{"formula": "tetragonal AgAlSe₂", "sg": "No. 115", "case": "-0.75% biaxial strain in the (001) plane", "xc": "PET-OMAD-S (machine-learned potential)", "energy relative to the unstrained structure [meV atom⁻¹]": 0.441, "direction-averaged in-plane stress σip (positive for tension) [GPa]": -0.394}